Computed values

compound	symmetry	system	method	near-Fermi-level density of states (DOS, window half-width ≈ 0.2 eV) [states/eV per atom]
Sc2RuZn2(101) slab	I4/mmm	t_film = 6.3 Å	HSE12s	0.608